Formula; Symmetry; Functional; Closest H–O contact distance [Å]; Closest S–O contact distance [Å]; Closest In–O contact distance [Å]
In2(SO4)3·5H2O; P-1; r2SCAN+rVV10; 0.98; 1.46; 2.11